Formula & Symmetry & Case & Functional & Remark & Result \\
\hline
cubic Si$_{3}$N$_{4}$ & - & point defect Pd$_{\mathrm{Si}}$ (6-fold site), 16.7% Pd doping & hybrid DFT (HSE06) & - & lattice parameter a 7.844 Å; mean distance between the dopant and its 6 nearest neighbours 1.991 Å; volume change per atom 5.238 % \\
InSiTe$_{3}$ & - & point defect Ga$_{\mathrm{In}}$ in a sheet, site fraction 1/6 & DFT (r2SCAN) & - & lattice parameter a 7.086 Å; thickness between the outermost atoms 3.803 Å; mean distance between the dopant and its 6 nearest neighbours 2.903 Å; ΔA$_{atom}$/A$_{atom}$ -0.897 % \\
RbAg3Te2 & P-1 & Mn substituting for Ag (next to 7 Ag and 3 Te), 1 in 18 & DFT (r2SCAN) & - & lattice parameter a 4.568 Å; lattice parameter b 9.079 Å; lattice constant c 9.413 Å; mean distance between the dopant and its 10 nearest neighbours 3.026 Å; volume change per atom -0.043 % \\
MgBeCd$_{2}$Te$_{4}$ & No. 1 & - & DFT (r2SCAN) & - & lattice parameter a 4.430 Å; lattice parameter b 7.720 Å; lattice constant c 7.785 Å \\
In$_{4}$GaPSb$_{4}$ & No. 8 & - & DFT (r2SCAN) & - & lattice parameter a 14.88 Å; lattice parameter b 4.483 Å; lattice constant c 10.98 Å; ρ 5.463 g/cm3; mean nearest-neighbor separation 2.660 Å; interaxial angle β in the conventional cell 119.7 ° \\
KBa$_{2}$BiO$_{5}$ & No. 71 & - & hybrid DFT (HSE06) & - & lattice parameter a 4.271 Å; lattice parameter b 6.482 Å; lattice constant c 12.14 Å; ρ 5.956 g/cm3; mean nearest-neighbor separation 2.329 Å; shortest interatomic distance d$_{min}$ 2.095 Å \\
wolframite-type ScNbO$_{4}$ & No. 13 & point defect S$_{\mathrm{O}}$ (next to 1 Nb and 2 Sc), site fraction 1/16 & DFT-PBEsol & - & lattice parameter a 4.922 Å; lattice parameter b 5.722 Å; lattice constant c 5.114 Å; mean distance between the dopant and its 3 nearest neighbours 2.424 Å; volume change per atom 4.081 % \\
Al$_{5}$P$_{3}$As$_{2}$ & - & (010) thin film, ~8 Å thick ({110} of the parent cubic lattice) & DFT-PBEsol & - & lattice parameter a 9.627 Å; lattice parameter b 13.03 Å; mean nearest-neighbor separation 2.359 Å; thickness between the outermost atoms 6.476 Å \\
V3Mo & Fm-3m & - & DFT (r2SCAN) & - & lattice parameter a 6.043 Å; ρ 7.489 g/cm3; mean nearest-neighbor separation 2.617 Å; shortest interatomic distance d$_{min}$ 2.617 Å \\
CuSiO3 & P21/m & Sn substituting for Cu, 1 in 6 & r2SCAN+rVV10 & not the ground state & lattice parameter a 2.874 Å; lattice parameter b 9.104 Å; lattice constant c 4.468 Å; mean distance between the dopant and its 4 nearest neighbours 1.983 Å; volume change per atom 3.864 % \\
zinc-blende CdTe & F-43m & Sn substituting for Cd, 1 in 16 & DFT (r2SCAN) & - & lattice parameter a 6.599 Å; mean distance between the dopant and its 4 nearest neighbours 3.061 Å; volume change per atom 1.921 % \\
Zr$_{3}$Nb$_{2}$Ge$_{3}$ & No. 193 & point defect Ga$_{\mathrm{Ge}}$, site fraction 1/12 & DFT (r2SCAN) & - & lattice parameter a 7.945 Å; lattice constant c 5.447 Å; mean distance between the dopant and its 11 nearest neighbours 2.890 Å; volume change per atom 0.101 % \\
CuO & I4/m & - & DFT (r2SCAN) & - & lattice parameter a 6.829 Å; lattice constant c 3.873 Å \\
Co$_{3}$CuS$_{8}$ & No. 148 & point defect Ni$_{\mathrm{Co}}$, site fraction 1/6 & DFT-PBEsol & - & lattice parameter a 7.766 Å; lattice constant c 9.465 Å; mean distance between the dopant and its 6 nearest neighbours 2.312 Å; volume change per atom 1.140 % \\
Ta2Pd4Au3 & C2/m & - & DFT (r2SCAN) & - & lattice parameter a 8.902 Å; lattice parameter b 3.930 Å; lattice constant c 8.628 Å; ρ 15.92 g/cm3; mean nearest-neighbor separation 2.779 Å; interaxial angle β in the conventional cell 107.6 ° \\
AlB2-type YSi$_{2}$ & - & point defect Li$_{\mathrm{Si}}$, site fraction 1/16 & DFT (r2SCAN) & - & lattice parameter a 4.078 Å; lattice constant c 3.977 Å; mean distance between the dopant and its 3 nearest neighbours 2.355 Å; volume change per atom -0.299 % \\
Cu$_{3}$Al & No. 223 & point defect Ge$_{\mathrm{Al}}$, site fraction 1/8 & DFT (r2SCAN) & - & lattice parameter a 4.613 Å; mean distance between the dopant and its 12 nearest neighbours 2.593 Å; volume change per atom 0.186 % \\
low cristobalite (SiO$_{2}$) & - & point defect C$_{\mathrm{O}}$, 6.25% C doping & hybrid DFT (HSE06) & - & lattice parameter a 5.131 Å; lattice constant c 7.190 Å; mean distance between the dopant and its 2 nearest neighbours 1.813 Å; volume change per atom 4.261 % \\
wurtz-stannite Ag$_{2}$CdSiS$_{4}$ & - & point defect As$_{\mathrm{S}}$ (site 1 of 3), site fraction 1/16 & DFT (r2SCAN) & - & lattice parameter a 7.579 Å; lattice parameter b 7.112 Å; lattice constant c 6.642 Å; average distance from the dopant atom to the nearest neighboring atom 2.314 Å; volume change per atom 0.598 % \\
NaCNS & No. 62 & point defect P$_{\mathrm{S}}$, site fraction 1/8 & hybrid DFT (HSE06) & - & lattice parameter a 13.60 Å; lattice parameter b 4.049 Å; lattice constant c 5.726 Å; average distance from the dopant atom to the nearest neighboring atom 1.711 Å; volume change per atom 0.539 % \\
Ba2BiTaO6 & R-3 & C substituting for O, 1 in 18 & hybrid DFT (HSE06) & - & lattice parameter a 6.059 Å; lattice constant c 15.04 Å; average distance from the dopant atom to the nearest neighboring atom 2.310 Å; volume change per atom 2.165 % \\
Na3Sr3P2Sb & P-62m & - & hybrid DFT (HSE06) & - & lattice parameter a 7.838 Å; lattice constant c 4.613 Å; ρ 3.488 g/cm3; mean nearest-neighbor separation 3.082 Å; average distance between P and its 9 nearest neighbours 3.174 Å \\
NiAl$_{8}$ & No. 139 & point defect Si$_{\mathrm{Al}}$ (next to 11 Al and 1 Ni), site fraction 1/24 & DFT (r2SCAN) & - & lattice parameter a 8.323 Å; lattice constant c 3.874 Å; mean distance between the dopant and its 12 nearest neighbours 2.781 Å; volume change per atom -0.639 % \\
Hf$_{2}$Pt & No. 227 & point defect Ti$_{\mathrm{Hf}}$ (14-fold site), site fraction 1/16 & DFT (r2SCAN) & - & lattice parameter a 12.41 Å; mean distance between the dopant and its 2 nearest neighbours 2.593 Å; volume change per atom -0.861 % \\